| compound | method | nearest-neighbour distance to O at the saddle point for the most facile hop [Å] | adatom height at the transition state of the easiest hop, relative to the clean surface's outermost atom [Å] | Bader charge at the transition state of the lowest-barrier hop [e] | adatom spin moment magnitude (Hirshfeld) at the lowest-barrier hopping saddle point [μB] |
|---|---|---|---|---|---|
| a single Pd adatom on bare anatase TiO2(101) | r²SCAN+rVV10 | 2.35 | 0.93 | 0.24 | 0.00 |